Computed values

| compound | space group | method | remark | net moment [μB per atom] |
|---|---|---|---|---|
| CsMnBr3 | P63/mmc | r2SCAN0 | in its own antiferromagnetic order | 0.00 |